Calculated properties

Compound & Symmetry & Method & Result \\
\hline
TlCuTe & P$\bar{6}$m2, no. 187 & r2SCAN+rVV10 & electron occupation of the 6s subshell per thallium atom 1.9; centroid of the occupied Tl 6s PDOS (E$_F$ = 0) -5.34 eV; electron occupation of the 6p subshell per thallium atom 1.2; electron occupation of the 3d subshell per copper atom 9.8; centroid of the occupied Cu 3d PDOS (E$_F$ = 0) -2.57 eV; electron occupation of the 5s subshell per tellurium atom 1.7 \\
ZnICl & Cmmm, no. 65 & r2SCAN+rVV10 & principal component of the electric field gradient at the zinc site -1.67 ×10²¹ V/m²; EFG asymmetry parameter η at the Zn site 0.64; magnitude of C$_Q$(Zn) 4.93 MHz; max. NQR freq. (Zn) 1.39 MHz; principal component of the electric field gradient at the iodine site -41.0 ×10²¹ V/m²; EFG asymmetry parameter η at the I site 0.60 \\
CuAu-ordered Ga2AsP & P-4m2 & r2SCAN+SOC & VB split-off energy 0.21 eV; SOC-induced valence-band spin splitting 0.00 meV; magnitude of the conduction-band spin splitting 0.00 meV \\
LaNi$_4$Ga$_8$ & I4/mmm, no. 139 & r2SCAN & ratio of absorption cross-section to particle volume for a small sphere suspended in water at wavelengths of 400 to 700 nm 13 μm²/μm³; ratio of absorption cross-section to particle volume for a small sphere suspended in water at wavelengths of 700 to 1350 nm 5.1 μm²/μm³ \\